Computed values

At the DD-PBE0 on HSE06 geometries level, Mo_Si in silicon (charge -1, spin 1/2, about D2d symmetry, nucleus: Si with 4 Si at 2.35 to 2.36 Å, 3.87 Å from the atom with the most spin, mean of 4 alike) (remark: the isotropic part lacks core polarization) shows a ²⁹Si Fermi contact term of -37.5 MHz and a b(²⁹Si) (A∥ = a + 2b) of -2.11 MHz.
At the r2SCAN on HSE06 geometries level, a nearest-neighbor Fᵢ–Cᵢ pair in 4H-silicon carbide (4H polytype, charge -2, spin 1/2, about Cs symmetry, nucleus: Si with 4 C at 1.84 to 1.89 Å, 4.39 Å from the atom with the most spin, mean of 2 alike) (remark: the isotropic part lacks core polarization) shows a ²⁹Si Fermi contact term of -26.1 MHz and a b(²⁹Si) (A∥ = a + 2b) of -2.27 MHz.